First-principles data

trigonal Al3CuY2 (P3m1, No. 156), (11-20) surface plane, t_film = 8.9 Å / BEEF-vdW / density of states within about 0.2 eV of the Fermi energy: 0.745 states/eV per atom